Calculated properties

## CaPbCdO$_{2}$Cl$_{2}$ (space group Cm)
r2SCAN results
density of states effective mass for electrons: 1.8 m0
300 K effective density of conduction-band states N$_{C}$: 6.3e+19 per cm³
gap to the next-higher conduction band: 0.79 eV
m$_{h}$*: 2.0 m0
density of states effective mass of holes: 3.7 m0
VB effective density of states at 300 K: 1.8e+20 per cm³

## Sr$_{2}$Cu(PO$_{4}$)$_{2}$ (space group C2/m)
r2SCAN results
density of states effective mass for electrons: 11 m0
300 K effective density of conduction-band states N$_{C}$: 8.7e+20 per cm³
energy offset of the next same-spin conduction band: 2.83 eV
m$_{h}$*: 9.5 m0
density of states effective mass of holes: 9.6 m0
VB effective density of states at 300 K: 7.5e+20 per cm³

## Ag6Zn3F14 (space group P3)
r2SCAN results
density of states effective mass for electrons: 7.5 m0
300 K effective density of conduction-band states N$_{C}$: 5.1e+20 per cm³
energy offset of the next same-spin conduction band: 1.82 eV
absolute energy difference between the majority- and minority-spin conduction band edges: 0.03 eV
m$_{h}$*: 30 m0
density of states effective mass of holes: 13 m0

## Cs$_{5}$TaO$_{4}$F$_{2}$ (space group Amm2)
r²SCAN+rVV10 results
density of states effective mass for electrons: 0.55 m0
300 K effective density of conduction-band states N$_{C}$: 1e+19 per cm³
gap to the next-higher conduction band: 0.94 eV
m$_{h}$*: 4.3 m0
density of states effective mass of holes: 10 m0
VB effective density of states at 300 K: 8.2e+20 per cm³